DFT results

At the HSE06 hybrid DFT level, As$_{W}$ in 2H-WSe$_{2}$ (remark: a charge may not be stable; a further charge may be stable; this method missed its lab check) shows a lowest thermodynamically stable charge state of -1 e.
At the CCSD(T)//ωB97X-D3(BJ) level, the fragmentation of TaH into tantalum and hydrogen atoms in the vapor phase (remark: not checked against measurements; a ground state's spin is unsure; an atom's spin-orbit lowering may be too small) shows a dissociation energy at 0 K of 2.35 eV.
According to r2SCAN+rVV10, an S vacancy near the interface of amorphous HfO$_{2}$ on single-layer MoS$_{2}$ (1.5 Å into the monolayer MoS2 from interface 1, total charge 0, reaction: the S vacancy + H2 → 2 H on its cations) (remark: one path at one site in one model; a lower spin state wasn't relaxed; only H's modes are counted; not checked against measurements) has a ΔZPE of the forward barrier for H of 0.007 eV, a zero-point energy contribution to the forward reaction barrier for deuterium of 0.005 eV, a ZPE(transition state) − ZPE(final state) for hydrogen of -0.019 eV, a ΔZPE‡_rev (D) of -0.013 eV, a ZPE correction to ΔE$_{rxn}$ with ordinary hydrogen (protium) of 0.026 eV and a difference in zero-point energy between products and reactants, with deuterium of 0.018 eV.
At the r2SCAN + T-matrix and Boltzmann transport level, C$_{Si}$ in beta-Si$_{3}$N$_{4}$ (neutral defects at 1e20 cm⁻³) (remark: this method missed its lab check; this method makes the pure crystal's conductivity far too high) shows an in-plane (⊥ c) lattice thermal conductivity at 300 K of 116 W/(m·K) and a lattice thermal conductivity along the c axis at 300 K of 245 W/(m·K).
According to r2SCAN on r2SCAN+rVV10 geometries, a surface Ti atom (bonded to 4 O, and to 2 F of the adsorbate; 0.6 Å below the adsorbate-free surface's top heavy atom) beside reacted F2 (split into 2 × F (on Ti)) on bare anatase TiO2(101) (coverage 0.86 per nm²) (remark: other products may be lower) has a ground-state Bader charge of Ti of 2.38 e.
At the DD-RSH-CAM level, interstitial N in zinc-blende GeSi (space group F-43m) (remark: a lower state may be missing; this method missed its lab check on levels) shows a zero-phonon transition energy for hole capture by the q = -1 defect of 0.59 eV, a Franck–Condon shift for hole capture at charge -1 of 0.27 eV, an average vibrational quantum for hole capture by a center of charge -1 of 34 meV, a lower-bound estimate of the Huang–Rhys parameter S for hole trapping in charge state -1 of 7.8, a classical hole capture barrier (q = -1) of 0.10 eV and a vertical emission energy for radiative hole capture by the -1 state of 0.33 eV.
According to r2SCAN+rVV10, the Hf(0001)/w-Al$_{0.67}$Sc$_{0.33}$N(0001)/Hf(0001) junction in short circuit (8 cation planes thick, ordered alloy with zigzag chains of the rarer cation, hcp Hf strained to fit the film, single domain, planes counted from the interface that the polarization points away from) (remark: not checked against measurements; an interface reacted) has a cation–anion polar displacement along the film normal in cation plane 1 of 1.69 Å, a cation–anion polar displacement along the film normal in cation plane 2 of 0.53 Å, a cation–anion polar displacement along the film normal in cation plane 3 of 0.51 Å, a cation–anion polar displacement along the film normal in cation plane 4 of 0.52 Å, a cation–anion polar displacement along the film normal in cation plane 5 of 0.52 Å and a cation–anion polar displacement along the film normal in cation plane 6 of 0.51 Å.
According to DFT (PBEsol), the Σ17 (530)[001] symmetric tilt boundary in bcc molybdenum containing nitrogen impurities (solute coverage 1.15 atoms/nm²) (remark: the same calculation in r2SCAN missed its lab check) has an E$_{seg}$ at the most stable site (reference: most stable site in bulk Mo, negative = bound) of -1.89 eV.
At the r2SCAN-D4//ωB97X-D3(BJ) level, the gas-phase dissociative ionization e⁻ + GeH(NH2)3 → Ge(NH2)3⁺ + H + 2 e⁻ (remark: not checked against measurements) shows a thermodynamic threshold energy at 0 K of 9.44 eV.
At the DFT-LDA level, rutile-structured TiO$_{2}$ (single-domain pseudomorphic (101) film on WO$_{2}$, P1 symmetry, referred to the ideal rutile axes, at constant strain and 0 K) (remark: the same calculation in r2SCAN+rVV10 missed its lab check; undoped rutile TiO2 comes out much too soft) shows a smallest principal value of the zero-frequency dielectric tensor of 66.0, a second-largest eigenvalue of the total (electronic + ionic) dielectric tensor of 92.9 and a largest principal zero-frequency dielectric constant of 192.
According to r2SCAN meta-GGA, an O atom (bonded to 2 In, 1 Ga and 1 Zn; 4.00 Å from the defect) at an O vacancy holding two H (charge +2; as one H on metal and a hydroxyl; the missing O was bonded to 3 In; nearest metals In at 2.1 Å, In at 2.5 Å, Zn at 2.8 Å, In at 2.9 Å and Zn at 3.4 Å) in amorphous In-Ga-Zn oxide (In:Ga:Zn = 4:2:3) (remark: not checked against measurements; a learned potential made the glass; without the cell's charged background, about 0.2 eV higher per unit of positive charge; with the core hole its sign may differ) has an initial-state O 1s core-level shift (CLS) from the mean O binding energy in the defect-free film of 0.45 eV and an initial-state O 1s core-level binding energy shift relative to the same atom in the defect-free structure of 0.24 eV.
According to scalar-relativistic ωB97M-V, a pair of neutral Co and Os atoms in vacuum (spin-polarized (unrestricted), lowest state found) (remark: unlike r2SCAN's) has a number of excess majority-spin electrons at a distance of 1 Å of 1, a number of excess majority-spin electrons at a distance of 1.5 Å of 1 and a number of excess majority-spin electrons at a distance of 1.6 Å of 3.
According to ωB97M-V//ωB97X-D3(BJ), the gas-phase dissociative ionization e⁻ + IrOF4 → IrF4⁺ + O + 2 e⁻ (remark: not checked against measurements; a ground state's spin is unsure) has a thermodynamic threshold energy at 0 K of 14.70 eV.
At the r2SCAN-D4//ωB97X-D3(BJ) level, loss of neutral AlCl on electron ionization of gaseous AlCl(OSiH$_{3}$) to leave a rearranged SiH$_{3}$O⁺ cation and 2 free electrons (remark: not checked against measurements) shows a thermodynamic threshold energy at 0 K of 10.22 eV.
According to HSE06 on r2SCAN geometries, an O atom (bonded to 2 Ga and 1 Zn; 2.84 Å from the defect) at interstitial H (charge -1; as H on metal; nearest metals Zn at 1.6 Å, In at 2.0 Å, Ga at 2.9 Å, Ga at 3.1 Å and In at 3.3 Å) in amorphous InGaZnO4 of low density (5.24 g/cm³) (remark: such values missed their lab check; a learned potential made the glass; usually not the lowest form at this charge) has a ¹⁷O C_Q of 4.76 MHz.
At the r2SCAN-D4/SMD//B3LYP-D4 with 12 explicit outer waters level, the aqueous equilibrium [Fe(H2O)6]²⁺ + CN⁻ ⇌ [Fe(CN)(H2O)5]⁺ + H2O (ligand, in any protonation state: cyanide) (remark: the same calculation in ωB97M-V/SMD missed its lab check; the method's mean absolute error on like measurements is 1.9 log units) shows a log10 of the stability constant at 25 °C of 7.1.
At the r2SCAN meta-GGA level, polar orthorhombic (Pca21) Hf$_{0.5}$Zr$_{0.5}$O$_{2}$ with Te on 6.25% of the cation sites (fully relaxed, one Hf$_{15}$Zr$_{15}$Te$_{2}$O$_{64}$ special quasirandom structure (SQS), single-domain, x_1 along the long axis and x_3 along P, with P referenced to fluorite) (remark: not checked against measurements) shows a 33 component of the piezoelectric stress tensor e of -0.98 C/m², a 31 component of the piezoelectric stress tensor e of -1.84 C/m², a 32 component of the piezoelectric stress tensor e of -1.33 C/m², a 15 component of the piezoelectric stress tensor e of -0.32 C/m² and a 24 component of the piezoelectric stress tensor e of 0.66 C/m².
At the r2SCAN+rVV10 level, Ho-doped, O-deficient tetragonal Hf$_{0.5}$Zr$_{0.5}$O$_{2}$ (P42/nmc) with Ho on 6.25% of cation sites and compensating vacancies on 1.56% of O sites (0 GPa, Hf$_{15}$Zr$_{15}$Ho$_{2}$O$_{63}$ quasirandom supercell, single configuration) (remark: not checked against measurements) shows a Hill average of the bulk modulus, K$_{H}$ of 200 GPa and a polycrystalline shear modulus in the Hill approximation of 72 GPa.
At the ωB97M-V//PBE0-D3(BJ) level, the gas-phase reaction W(NMe2)6 + NH3 → W(NH2)(NMe2)5 + HNMe2 (remark: not checked against measurements; the barrier from the reactants' complex may be much higher) shows an apparent enthalpy barrier of the single step at 298 K, relative to infinitely separated reactants of 248.4 kJ/mol, a single-step activation free energy from separated reactants at 298 K and 1 bar of 300 kJ/mol, a single-step activation free energy from separated reactants at 500 K and 1 bar of 334 kJ/mol and a single-step activation free energy from separated reactants at 700 K and 1 bar of 367 kJ/mol.
According to PW6B95-D3(BJ)//ωB97X-D3(BJ), the homogeneous gas-phase protolytic reaction between Co(CH$_{2}$CHCH$_{2}$)(CO)$_{3}$ and HCOOH producing Co(HCOO)(CO)$_{3}$ and CH$_{3}$CHCH$_{2}$ (remark: the same calculation in ωB97M-V missed its lab check on activation energies) has an enthalpic barrier at 298 K from infinitely separated reactants along the singlet reaction path of 113.7 kJ/mol.
According to LAK on r2SCAN geometries, a Ga atom (neighbours O at 1.77, 1.78 and 1.79 Å; nearest metal Zn at 3.07 Å; 2.04 Å from the defect) at an O vacancy (charge +2; the missing O was bonded to 1 Ga and 2 Zn; nearest metals Zn at 2.0 Å, Ga at 2.0 Å, Zn at 2.5 Å, Zn at 3.2 Å and Ga at 3.2 Å) in amorphous gallium zinc oxide with an atomic Ga:Zn ratio of 1:5 (remark: such values missed their lab check; a learned potential made the glass) has a ⁷¹Ga C_Q of 62.4 MHz and a quadrupolar asymmetry parameter η$_{Q}$ of 0.05.
At the r2SCAN+rVV10 level, rutile TiO2 with 2 Y for Ti and 1 O vacancy in 8 formula units (lowest arrangement found, (110) film clamped to the lattice of IrO2, space group Cm) (remark: not checked against measurements; the rutile cell is partly reconstructed; for one orientation of the dopants) shows an effective coordination number (ECoN) of Y of 6.1, a maximum atomic displacement of Y relative to its ideal position of 0.34 Å and a maximum atomic displacement of O relative to its ideal position of 0.51 Å.
According to PBEsol on HSE06 geometries, C on Si's site next to S on Si's site in diamond cubic Si (space group Fd-3m) (charge +1, spin 1/2, about C3v symmetry, nucleus: Si with 4 Si at 2.35 to 2.37 Å, 3.37 Å from the atom with the most spin, mean of 3 alike) (remark: sensitive to the k-mesh) has a Voronoi spin population of the atom of 0.026 electrons.
According to HSE06 hybrid DFT, an O vacancy with added S near the interface of amorphous SiO2 on amorphous InGaZnO4 (model 2) (1.3 Å into the amorphous InGaZnO4 from interface 2) (remark: one site in one model; not checked against measurements) has a S binding energy at fixed charge state q = 0 (free-atom reference, positive = bound) of 4.17 eV.